Q: What does HSE06-D3(BJ)//r²SCAN+rVV10 give for the reaction O-H* + GeCl4 + NMe3 → O-GeCl3* + NMe3·HCl (first ligand exchange) on α-cristobalite SiO₂(101) with a single-silanol surface concentration of 4.9 × 10¹⁴ cm⁻² (1.63 nm² cell) (remark: r2SCAN+rVV10 missed its lab check on barriers)?
A: The activation energy from the adsorbed state is 0.62 eV, the ΔETS (vs. separated reactants) is -0.84 eV, the backward barrier from an intermediate is 1.13 eV and the overall barrier Eb (biggest climb from any state to a downstream state, up to and including desorption) is 1.34 eV.

Task: estimate the RPBE//r²SCAN+rVV10 result for the etch step (*Ge)(*GeH)2GeF + HF(g) + H2O(g) → (*GeH)2GeF2 + *GeH + H2O(g) (HF breaking the Ge-Ge back bond, with H2O as the proton's relay) on H-Ge(110) surface with each top Ge atom singly terminated (1.36 nm² cell) (remark: r2SCAN+rVV10 missed its lab check on barriers; a higher saddle may lie on the way; a lower path may exist).
Answer: activation energy from the adsorbed state 2.11 eV, ΔETS vs. isolated reactants 1.64 eV and transition-state energy relative to the adsorbed products 1.04 eV

Q: What does RPBE//r²SCAN+rVV10 give for the etch step (*N)2(*NH)SiF + HF(g) + NH3(g) → (*N)2SiF2···*NH2 + NH3(g) (HF adding across the Si-N back bond (to *NH), with NH3 as the proton's relay) on Si₃N₄(0001) (β phase) covered by OH at 6.0 per nm² and NH at 6.0 per nm² (1.50 nm² cell) (remark: r2SCAN+rVV10 missed its lab check on barriers; a lower path may exist; the surface is metastable, as it has a lower form)?
A: The activation energy from the adsorbed state is 1.94 eV, the ΔETS (relative to the separated reactants) is 1.27 eV, the ETS − E_products(ads) is 1.01 eV and the largest cumulative energy rise from any state to a later one on the reaction and desorption pathway is 1.94 eV.